DFT results

compound	symmetry	theory	E$_{form}$ [eV per atom]
orthorhombic BaYCuO$_3$	Pbcm, no. 57	r²SCAN+rVV10	-2.71
Ag2InAs	Pmm2	r²SCAN+rVV10	-0.15
trigonal Ga$_5$BiP$_4$	P$\bar{3}$m1, no. 164	r²SCAN+rVV10	-0.18
tetragonal SrNd$_2$Cu$_2$O$_6$	I4/mmm, no. 139	DFT (r2SCAN)	-2.48
Hf6Nb2Mn11	P-6m2	DFT-PBEsol	-0.20
monoclinic Ga$_2$GeO$_5$	C2/c, no. 15	DFT (r2SCAN)	-1.96
orthorhombic Pd$_3$InAs$_3$	Pmn2$_1$, no. 31	r²SCAN+rVV10	-0.35
tetragonal Ti$_3$OsIr	P4/mmm, no. 123	DFT (r2SCAN)	-0.78